D022 Al3Nb, cadmium incorporated on the niobium sublattice, 20% Cd
functional: HSE
density of states within about 0.4 eV of the Fermi energy: 0.266 states/eV per atom

SnMo2S6 [P3m1, #156], iron incorporated on the molybdenum sublattice (site 1 of 2), 1 in 8
functional: LDA+U
remark: doubtful: the moment doesn't fit the electron count, so bands are partly filled on this k-mesh
total magnetization of the cell: 2.911 μB
maximum local spin moment: 3.219 μB

(010) Ti5MgN6 surface [C2/m, #12], 4.5 Å film
functional: GGA-PBEsol
work function: 3.64 eV

(110) Ga6CrLa2 surface [Fm-3m, #225], 6.3 Å film
functional: r²SCAN
remark: not the ground state
density of states within about 0.2 eV of the Fermi energy: 0.468 states/eV per atom
spin polarization ratio near the Fermi energy: 9.78 %
maximum local spin moment: 3.822 μB